Task: estimate the HSE result for the complex formed by an oxygen-on-arsenic substitution and antisite arsenic on the gallium sublattice in zinc-blende GaAs (charge 0, spin 1/2, about C3v symmetry, nucleus: As with 3 Ga at 2.45 to 2.48 Å and 1 As at 2.49 Å, 2.49 Å from the atom with the most spin, mean of 3 alike) (remark: this charge is never the stable one; the cell is far too small for this state; the isotropic part lacks core polarization; in a test radical the isotropic part was over 25% off the all-electron value).
Answer: ⁷⁵As isotropic hyperfine coupling constant a<sub>iso</sub> 124 MHz and b(⁷⁵As) (anisotropic hf term, A∥ = a + 2b) 7.31 MHz